Within r2SCAN, the tetragonal Ti5Sb3 (101) surface (space group #140) (4.8-Å-thick slab) is found to have a surface energy σ of 0.95 J/m^2.

A neutral Y-on-Fe antisite in Y3Fe4Si4 (space group I-43m) (33-atom cell, from the pure elements) was studied in MS-PBEl (remark: doubtful: it includes the strain energy of another functional's geometry), where its ΔEf equals 3.40 eV.

Within r2SCAN, the hexagonal MnNi3 (0001) surface (space group #194) (8.1-Å-thick slab) is found to have a density of states within about 0.2 eV of the Fermi energy of 0.656 states/eV per atom, a near-EF spin polarization of -48.16 % and a maximum site-projected spin moment of 3.918 Bohr magnetons.

Mn_Ni (8-fold site) in tetragonal Y2Ni3TiGe4 (space group #115) (substitution level 1/12) was studied in HSE06, where its density of states within about 0.4 eV of the Fermi energy equals 0.355 states/eV per atom.